Calculated properties

In₄Te₃S (space group Cmmm, #65), +0.8% equibiaxial strain in (001) by PET-MAD-S 1.6 (machine-learned potential) → energy relative to the unstrained cell 0.601 meV/atom, mean in-plane stress, positive in tension 0.384 GPa
SnSi5Ge6 (space group Pmm2), +1.5% uniaxial strain along [010], other dimensions held by PBEsol → energy relative to the unstrained cell 2.341 meV/atom, uniaxial stress, positive in tension 2.226 GPa
Li4CaN2 (space group I41/amd), -1.2% biaxial strain in the (001) plane by PBEsol → energy relative to the unstrained cell 2.045 meV/atom, mean in-plane stress, positive in tension -1.855 GPa
Mo₂WZrN₄ (space group P3̄m1, #164), +2.4% biaxial strain parallel to (0001), zero out-of-plane strain by PET-OMat-S (machine-learned potential) → energy relative to the unstrained cell 23.45 meV/atom, mean in-plane stress, positive in tension 13.80 GPa
SnPbSTe (space group R3m, #160), +1.2% equibiaxial strain in (112̄0) by PET-OMat-S (machine-learned potential) → energy relative to the unstrained cell 1.360 meV/atom, mean in-plane stress, positive in tension 0.586 GPa
PdPtGeSi (space group P2₁/m, #11), -0.5% equibiaxial strain in (100) by CHGNet 0.3.0 (machine-learned potential) → energy relative to the unstrained cell 0.226 meV/atom, mean in-plane stress, positive in tension -0.420 GPa
Ga₄In₂As₅Sb (space group P3m1, #156), +2% uniaxial strain parallel to [112̄0] by PET-OMat-S (machine-learned potential) → energy relative to the unstrained cell 2.126 meV/atom, uniaxial stress, positive in tension 1.286 GPa
Al₅ScN₆ (space group R3, #146), +3% biaxial strain parallel to (112̄0), zero out-of-plane strain by PET-OMAD-S (machine-learned potential) → energy relative to the unstrained cell 23.62 meV/atom, mean in-plane stress, positive in tension 10.94 GPa
SiO₂ (space group Cc, #9), +1% uniaxial strain parallel to [010] by PBE → energy relative to the unstrained cell 0.110 meV/atom, uniaxial stress, positive in tension 0.430 GPa
YTaO4 (space group P21), -2% biaxial strain in the (001) plane by PET-OMat-S+D3(BJ) (machine-learned potential) → energy relative to the unstrained cell 10.63 meV/atom, mean in-plane stress, positive in tension -7.258 GPa
Cu2InAlO4 (space group C2/m), -1.6% uniaxial strain along [010] by PET-MAD-S 1.6 (machine-learned potential) → energy relative to the unstrained cell 1.851 meV/atom, uniaxial stress, positive in tension -3.143 GPa
PbHfBa₂O₆ (space group P4/mmm, #123), +1.5% biaxial strain parallel to (001), zero out-of-plane strain by PET-OMAD-S (machine-learned potential) → energy relative to the unstrained cell 6.802 meV/atom, mean in-plane stress, positive in tension 4.639 GPa
Zr₄HfC₂N₃ (space group Cm, #8), -0.8% equibiaxial strain in (001) by PET-MAD-S 1.6 (machine-learned potential) → energy relative to the unstrained cell 2.386 meV/atom, mean in-plane stress, positive in tension -3.900 GPa
PbTa2O6 (space group Pnma), +0.8% uniaxial strain along [001] by PBEsol → energy relative to the unstrained cell 0.356 meV/atom, uniaxial stress, positive in tension 1.214 GPa
ScCu2InO4 (space group P2/m), -3% uniaxial strain along [100] by SevenNet-0 (machine-learned potential) → energy relative to the unstrained cell 4.668 meV/atom, uniaxial stress, positive in tension -3.589 GPa
Si₂GeSn (space group P4̄m2, #115), -3% strain along the [001] axis, no transverse cell relaxation by PBEsol → energy relative to the unstrained cell 8.262 meV/atom, uniaxial stress, positive in tension -3.577 GPa
ZrTiO4 (space group Cmmm), +1.5% shear strain between [100] and [001] by PBE → energy relative to the unstrained cell 1.050 meV/atom, shear stress 1.921 GPa
InAl3Sb4 (space group Amm2), +2% uniaxial strain along [001], other dimensions held by PET-OMAD-S (machine-learned potential) → energy relative to the unstrained cell 2.689 meV/atom, uniaxial stress, positive in tension 1.382 GPa
CsRbPdIBr5 (space group Imm2), +3% shear strain between [010] and [100] by r2SCAN → energy relative to the unstrained cell 0.612 meV/atom, shear stress 0.187 GPa
GaAlB2N4 (space group Cm), +2.4% biaxial strain in the (001) plane by PET-OMAD-S+D3(BJ) (machine-learned potential) → energy relative to the unstrained cell 14.46 meV/atom, mean in-plane stress, positive in tension 11.40 GPa
rock-salt YSe (space group Fm-3m), -2% biaxial strain in the (001) plane by MACE-MPA-0 (machine-learned potential) → energy relative to the unstrained cell 13.13 meV/atom, mean in-plane stress, positive in tension -4.611 GPa
TiZrPb₂O₆ (space group P4mm, #99), -2.4% equibiaxial strain in (100) by CHGNet 0.3.0 (machine-learned potential) → energy relative to the unstrained cell 7.101 meV/atom, mean in-plane stress, positive in tension -3.171 GPa
NbYO₄ (space group P2₁, #4), -2.4% biaxial strain parallel to (100), zero out-of-plane strain by MACE-MPA-0 (machine-learned potential) → energy relative to the unstrained cell 15.44 meV/atom, mean in-plane stress, positive in tension -8.397 GPa
Cu₂Ir (space group P3̄m1, #164), -4.5% equibiaxial strain in (0001) by CHGNet 0.3.0 (machine-learned potential) → energy relative to the unstrained cell 82.63 meV/atom, mean in-plane stress, positive in tension -25.49 GPa
Mg2SiGeN4 (space group Pc), +1.5% biaxial strain in the (010) plane by MACE-MPA-0 (machine-learned potential) → energy relative to the unstrained cell 5.020 meV/atom, mean in-plane stress, positive in tension 4.593 GPa
Ni₈PdPtFe₂ (space group Pm, #6), -3% uniaxial strain parallel to [001] by EAM (force field) → energy relative to the unstrained cell 3.778 meV/atom, uniaxial stress, positive in tension -3.179 GPa
Ga₄PAs₃ (space group Amm2, #38), +3% equibiaxial strain in (001) by GFN1-xTB (tight binding) → energy relative to the unstrained cell 10.75 meV/atom, mean in-plane stress, positive in tension 2.361 GPa
Ag₆AuPd (space group P4/mmm, #123), -3% strain along the [001] axis, no transverse cell relaxation by SevenNet-0 (machine-learned potential) → energy relative to the unstrained cell 6.041 meV/atom, uniaxial stress, positive in tension -3.696 GPa
Nb3WO8 (space group C2/m), +1.5% uniaxial strain along [010] by PBEsol → energy relative to the unstrained cell 2.174 meV/atom, uniaxial stress, positive in tension 4.013 GPa
CuMgSe2 (space group R3m), +1% uniaxial strain along [0001] by PET-OMat-S (machine-learned potential) → energy relative to the unstrained cell 0.376 meV/atom, uniaxial stress, positive in tension 0.481 GPa
GeSi₃O₈ (space group C2/m, #12), +1% uniaxial strain parallel to [001] by rigid-ion Morse (force field) → energy relative to the unstrained cell 0.919 meV/atom, uniaxial stress, positive in tension 3.358 GPa
Sn₂Cu₃Co₃ (space group Pmm2, #25), -1.5% uniaxial strain parallel to [010] by MACE-MPA-0 (machine-learned potential) → energy relative to the unstrained cell 1.195 meV/atom, uniaxial stress, positive in tension -1.937 GPa